r²SCAN run on GeSi2C2Sn (space group I-4m2), (100) surface, 3.5 Å film finished: mean NN distance = 1.954 Å, slab thickness between the outermost nuclei = 5.730 Å, shortest interatomic distance = 1.769 Å
GGA-PBE run on LaLuO3 (space group P3m1), (11-20) surface, 5.6 Å film finished: mean NN distance = 2.146 Å, slab thickness between the outermost nuclei = 4.379 Å, shortest interatomic distance = 1.995 Å
GGA-PBE run on ordered InTe0.5Se0.5, sheet finished: mean NN distance = 2.741 Å, z_max − z_min of the atomic positions = 3.872 Å, cell length a = 6.058 Å, b-axis length = 8.482 Å, mean Se–neighbor distance (3 nearest neighbors) = 2.706 Å, mean Te–neighbor distance (3 nearest neighbors) = 2.899 Å
GGA-PBEsol run on AuCdSn2, (10-10) film, about 12 Å thick (on the ordered crystal's own axes), with Sb for the outermost Sn finished: mean NN distance = 2.796 Å, z_max − z_min of the atomic positions = 10.13 Å, nearest-neighbour separation between a substitutional atom and the host film = 2.819 Å
GGA-PBE run on zinc-blende MgTe(110) slab, 20.7 Å thick film finished: mean NN distance = 2.788 Å, slab thickness between the outermost nuclei = 18.77 Å, shortest interatomic distance = 2.742 Å
GGA-PBE run on wurtzite AlN(10-10) slab (space group P63mc, #186), 8.1 Å thick film finished: mean NN distance = 1.832 Å, slab thickness between the outermost nuclei = 6.231 Å, shortest interatomic distance = 1.775 Å
GGA-PBE run on FeO (space group P42/mmc), (101) surface, 7.4 Å film (remark: not the ground state) finished: mean NN distance = 1.885 Å, slab thickness between the outermost nuclei = 6.596 Å, shortest interatomic distance = 1.869 Å
PBE+D3(BJ) run on Sb2S3 (space group Pnma), sheet, 1 layer finished: mean NN distance = 2.527 Å, z_max − z_min of the atomic positions = 5.143 Å, cell length a = 3.825 Å, b-axis length = 10.58 Å
r²SCAN run on L12 MgAg3(111) slab, 7.1 Å thick film finished: mean NN distance = 2.906 Å, slab thickness between the outermost nuclei = 4.964 Å, shortest interatomic distance = 2.899 Å
r²SCAN run on Ag4Al intermetallic (space group R-3m, #166), (10-11) slab, 7.5 Å thick film finished: mean NN distance = 2.736 Å, slab thickness between the outermost nuclei = 6.504 Å, shortest interatomic distance = 2.655 Å
GGA-PBE run on Ge4H, sheet, Cl-terminated in place of the outermost H finished: mean NN distance = 2.364 Å, z_max − z_min of the atomic positions = 15.10 Å, nearest-neighbour separation between a substitutional atom and the host film = 2.176 Å
GGA-PBEsol run on NbB2 (niobium boride), (11-20) film, t ≈ 9 Å, outermost Nb atoms replaced with W finished: mean NN distance = 1.983 Å, z_max − z_min of the atomic positions = 7.777 Å, nearest-neighbour separation between a substitutional atom and the host film = 2.297 Å